a 2-atom Fe cluster on 4H-SiC(0001), with one H on each top Si atom, lowest form found, including any reaction with the surface; r2SCAN+rVV10 (remark: it reacts with the surface, and a lower structure may well be missing); minimum Fe-Fe interatomic distance in the cluster: 2.49 Å; nearest-neighbour distance to surface H: 1.66 Å; overall charge state of the cluster from Bader charge analysis: 0.73 e; net Hirshfeld spin moment of the cluster: 4.2 Bohr magnetons; adhesion energy from a single-point free-cluster reference at the supported geometry (positive if bound): 2.99 eV
ZrN(100)-supported Fe_6 cluster (bare support), lowest in energy among the heaped or upright isomers; r2SCAN+rVV10 (remark: its magnetic state differs between methods); minimum Fe-Fe interatomic distance in the cluster: 2.34 Å; nearest-neighbour distance to surface N: 1.91 Å; overall charge state of the cluster from Bader charge analysis: -0.54 e; net Hirshfeld spin moment of the cluster: 17.7 Bohr magnetons; adhesion energy from a single-point free-cluster reference at the supported geometry (positive if bound): 10.04 eV
iron cluster containing 4 atoms, supported on rhodium(111), lowest in energy among the heaped or upright isomers; PBEsol; minimum Fe-Fe interatomic distance in the cluster: 2.26 Å; nearest-neighbour distance to surface Rh: 2.44 Å; overall charge state of the cluster from Bader charge analysis: 1.05 e; net Hirshfeld spin moment of the cluster: 12.0 Bohr magnetons; adhesion energy from a single-point free-cluster reference at the supported geometry (positive if bound): 9.37 eV
cluster of 3 Fe atoms on the 2×1-reconstructed Si(100) surface with one H adsorbed on each dimer atom, putative global minimum, including any reaction with the surface; r2SCAN+rVV10 (remark: an atom lies within the surface; it reacts with the surface, and a lower structure may well be missing); minimum Fe-Fe interatomic distance in the cluster: 2.46 Å; nearest-neighbour distance to surface Si: 2.21 Å; net Hirshfeld spin moment of the cluster: 6.0 Bohr magnetons; adhesion energy from a single-point free-cluster reference at the supported geometry (positive if bound): 7.00 eV